DFT results

According to PBEsol, WVGeSi3 (space group Cm) has a volume of 13.4 Å³ per atom.
At the PBEsol level, PdAuSn6Bi2 (space group P2) (+1.2% biaxial strain in the (100) plane) (remark: doubtful) shows a density of states within about 0.2 eV of the Fermi level of 0.385 states/eV per atom.
According to r²SCAN, Ti2V2Si3Pd (space group Pm) (-1% uniaxial strain along [001]) has a lattice constant a of 5.140 Å, a lattice constant b of 3.615 Å, a lattice constant c of 6.265 Å, a density of 5.550 g/cm³, a mean distance to the nearest neighbour of 2.461 Å and a shortest distance from Pd to its first shell of neighbours of 2.357 Å.
At the PBE+D3(BJ) level, MoAs2 (molybdenum diarsenide) (space group I4/mmm) (remark: without LO-TO splitting) shows a highest zone-center phonon frequency of 230 cm⁻¹.
At the PET-OMAD-S (machine-learned potential) level, ZnSnN2 (zinc tin nitride) (space group P-4m2) shows an energy relative to the R3m order of -97.20 meV/atom.
According to PBE, Hg2Zn3S3Se2 (space group R3m) has a density of 5.858 g/cm³, a mean distance to the nearest neighbour of 2.439 Å, a lattice constant a of 4.063 Å, a lattice constant c of 50.65 Å and a mean distance from the Hg site to its 4 nearest neighbours of 2.608 Å.
At the PBE+D3(BJ) level, a nanosheet of SnGeSeTe (-0.8% uniaxial strain in its plane, at right angles to a shortest lattice vector) (remark: doubtful) shows an ionization potential of 4.29 eV.
At the PBE level, a nanosheet of PbO (lead(II) oxide) shows an electron affinity of 2.16 eV.
At the PBE+D3(BJ) level, Nb3MoS7Se (space group P3m1) shows a density of 5.014 g/cm³, a mean distance to the nearest neighbour of 2.461 Å, a lattice constant a of 3.280 Å, a lattice constant c of 24.10 Å and a mean distance from the Nb site to its 6 nearest neighbours of 2.479 Å.
According to MACE-MPA-0 (machine-learned potential), NbV (space group Cmmm) (+1.5% shear strain between [100] and [001]) has a lowest optical phonon at the zone centre (negative if imaginary) of 165.9 cm⁻¹.
At the PBE level, BaMn6Ni2Al3 (space group P6/mmm) shows a formation energy of 0.06 eV per atom.
According to r²SCAN, KNaTa2O6 (space group P4/mmm) has a lowest optical phonon at the zone centre (negative if imaginary) of -54.36 cm⁻¹.
At the MACE-MPA-0 (machine-learned potential) level, InGaNAs (space group R3m) (-2% biaxial strain in the (0001) plane) shows a volume of 19.0 Å³ per atom.
At the PBE level, Pd3Co5Si8 (space group Cm) (+3% uniaxial strain along [100]) shows a lattice constant a of 12.29 Å, a lattice constant b of 6.427 Å, a lattice constant c of 5.308 Å, a density of 6.644 g/cm³, a mean distance to the nearest neighbour of 2.314 Å and a shortest distance from Si to its first shell of neighbours of 2.252 Å.
At the PBEsol level, Hg3Zn3OTe5 (space group P3m1) shows a volume of 28.4 Å³ per atom.
At the PBEsol level, Mg3SbBi (space group P3m1) (-0.8% biaxial strain in the (0001) plane) shows a volume of 26.3 Å³ per atom.